DFT results

single Ni atom on unsupported monolayer hexagonal BN with one B vacancy at 6% equibiaxial tensile strain
functional: r2SCAN+rVV10
remark: not checked against measurements; the top is a crossing of two electronic states; leaving the opening costs more
through-sheet diffusion barrier from where the atom lands: 0.05 eV

reaction of [Cu(C2H7NO)(H2O)]⁺ with C2H7NO in water to give [Cu(C2H7NO)2]⁺ and H2O, ligand, in any protonation state: ethanolamine
functional: r2SCAN-D4/SMD//B3LYP-D4 with 12 explicit outer waters
remark: the same calculation in ωB97M-V/SMD missed its lab check; the method's mean absolute error on like measurements is 1.9 log units
base-10 logarithm of the binding constant K at 25 °C: 5.6